Calculated properties

LDA run on tetragonal Pd4In3 (I4/mmm, tetragonal), on the lattice of Ag4In3 (remark: doubtful) finished: DOS near EF (about ±0.2 eV) = 0.418 states/eV per atom
PBEsol run on tetragonal TiHg (P4/nmm, tetragonal) finished: DOS near EF (about ±0.2 eV) = 1.032 states/eV per atom, avg. Fermi velocity vF = 2.854 10⁵ m/s, near-EF spin polarization = 17.18 %, highest spin moment of any atom = 0.219 μB
HSE06 run on Y5P4S (Immm) finished: DOS near EF (about ±0.2 eV) = 0.157 states/eV per atom
HSE06 run on cubic Mo3Fe (Pm-3n, cubic) finished: DOS near EF (about ±0.2 eV) = 0.555 states/eV per atom, polycrystalline shear modulus in the Voigt-Reuss-Hill approximation = 102.6 GPa, E_Hill = 269.9 GPa, elastic tensor component C11 = 497.0 GPa, elastic tensor component C12 = 117.1 GPa, elastic tensor component C44 = 66.18 GPa